DFT-HSE06 predicts that Si-site Os in beta-Si3N4 (μ_tot(q = 0) = 0 μB, μ_tot(q = -1) = 1 μB) (remark: such values missed their lab check) has an emission width at 0 K (electron capture at charge 0) of 0.51 eV and an emission width at 0 K (hole capture at charge -1) of 0.52 eV.
LAK ΔSCF on r²SCAN geometries gives a metal with a share of the trapped electrons at an O vacancy holding one H (charge -1; with two electrons trapped on metals) in a-InGaZnO4 obtained at a quenching rate of 270 K ps⁻¹ (remark: not checked against measurements; a learned potential made the glass; most sites may ionize in a larger cell; most sites include a lasting rearrangement of the glass; most sites are probably less stable than at charge +1) a scatter (1σ) of the core-level Zn 2p binding-energy shift (over 9 sites where that is Zn) of 0.30 eV.
r²SCAN+rVV10//rev-vdW-DF2 gives the reaction cyclo[C(CHCH)CH(O)CHCHCHCH]* → cyclo[C(CHC)CH(O)CHCHCHCH]* + H* on Ru(10-15) (remark: the same calculation in rev-vdW-DF2 missed its lab check) an activation barrier from the adsorbed reactant of 0.06 eV.
rev-vdW-DF2//r²SCAN+rVV10 predicts that the etch step (*O)2SiF(OH) + HF(g) → (*O)SiF2(OH) + *OH (HF breaking the Si-O back bond) on α-quartz SiO2(0001) with 9.7 geminal silanols per nm² (1.44 nm² cell) (remark: not checked against measurements) has an adsorption energy before reaction (negative if bound) of -0.52 eV, a reaction energy (from the separated reactants to the product) of 0.01 eV and a reaction energy (from the separated reactants to the product, at the best site found) of -0.25 eV.
a collision-limit estimate on ωB97M-V//PBE0-D3(BJ) predicts that the gas-phase reaction [Mg(NEtMe)2]2 → 2 Mg(NEtMe)2 (remark: not checked against measurements) has a log10 of an upper bound on the high-pressure rate constant in s⁻¹ (200 °C) of -7.4, a log10 of an upper bound on the high-pressure rate constant in s⁻¹ (300 °C) of -2.5 and a log10 of an upper bound on the high-pressure rate constant in s⁻¹ (400 °C) of 0.9.
r²SCAN+rVV10 gives a free-standing (100) film of 5 cation layers cut from rock salt (Fm-3m) AlN (bare) (remark: not checked against measurements) a surface energy (mean of both faces) of 1.8 J/m2, an energy relative to the bulk wurtzite (P63mc) phase of 656.1 meV per cation, an energy of the crystal that it was cut from relative to the bulk wurtzite (P63mc) phase of 289.1 meV per cation and a magnitude of the difference between its faces' vacuum levels of 0.00 eV.
PBEsol ΔSCF on r²SCAN+rVV10 geometries gives a Mo atom (bonded to 6 C) of intact adsorbed Mo(CO)6 on bare monoclinic ZrO2(-111) (coverage 0.75 per nm²) (remark: its lab check passed, but had no case like this; its calibration, in a metal, may not carry over; less sure for a transition metal in a compound) a core-level Mo 3d5/2 binding energy (from the vacuum level of the adsorbate-free surface, calibrated to one measured line) of 233.01 eV.
LAK on r²SCAN geometries predicts that an In atom (bonded to 6 O at 2.10 to 2.35 Å) (the higher in coupling of 2 such) in amorphous In-Ga-Zn oxide (In:Ga:Zn = 5:1:6) (defect-free, quenched sample 2) (remark: such values missed their lab check, which had only other elements; a learned potential made the glass) has a quadrupole coupling C_Q of ¹¹⁵In of 259 MHz.
PBEsol on rescaled r²SCAN geometries (VASP) gives substitutional In solute on the Si site at a coherent (111) twin boundary in Si in Fd-3m (q = 0, with its own carrier (heavy-doping limit), referenced to the same site in the bulk) (remark: not checked against measurements) a site energy (1.2 Å from the fault's middle, in hexagonal stacking) of -0.099 eV and a site energy (2.0 Å from the fault's middle, in cubic stacking) of -0.068 eV.
DFT-r2SCAN gives Hf-site Cr in monoclinic HfO2 (μ_tot(q = -1) = 3 μB, μ_tot(q = -2) = 4 μB) (remark: from an extrapolated curve; such values missed their lab check) a relaxation energy (charge -2, from the geometry of charge -1) of 1.12 eV.
r²SCAN+rVV10//rev-vdW-DF2 gives the reaction Al(acac)(CH3)* → Al(acac)* + CH3* on Mo(321) (acac: acetylacetonate) (remark: the same calculation in rev-vdW-DF2 missed its lab check) an activation barrier from the adsorbed reactant of 0.18 eV.
r²SCAN+rVV10 gives the reaction H(g) + SiH3* → SiH2* + H2(g) (abstraction by a radical) at a surface C atom on otherwise hydrogen-covered (000-1) face of 4H-SiC (H on an adjacent C atom, 0.98 nm² surface cell) (remark: this method missed its lab check on barriers; the saddle may be that of another motion) an activation barrier (from the adsorbed state) of 0.02 eV, a transition-state energy (relative to the separated reactants) of -0.08 eV, a reverse barrier (from the adsorbed products) of 0.69 eV and an overall barrier (largest rise from any state to a later one, desorption included) of 0.05 eV.
r²SCAN-D4/SMD//B3LYP-D4 predicts that aqueous-phase Sc–O bond scission by HF + H3O⁺ in the Sc2O3 model cluster Sc(OH)2(H2O)-OSc(OH)2(H2O) (reactants plus 3 explicit H2O, preformed etchant complex conc. 1 M, incoming group attaches to the metal first) (remark: this method missed its lab check; the change with temperature is unreliable; the metal has fewer neighbors than in many solids, so may react far more easily than its film; the metal may hold too few waters; ωB97M-V's barriers on metals are below measured ones; forms with a further bridge, which can be much lower, were left out) has a log10 of the Eyring rate per bond in s⁻¹ (80 °C, 1 mol/L of preassociated etchant) of 5.2.